First-principles data

[r²SCAN] MgSc₅CuNi₅ (No. 8): average distance from Cu to its 14 nearest neighbors = 2.913 Å, average distance from Ni to its 14 nearest neighbors = 2.903 Å
[r²SCAN] Nb₂Mo₈CuPtAl₄ (No. 8): average distance from Cu to its 14 nearest neighbors = 2.874 Å, average distance from Pt to its 14 nearest neighbors = 2.905 Å
[r²SCAN] Hf₂CuAuZn₈ (No. 71): average distance from Cu to its 14 nearest neighbors = 2.837 Å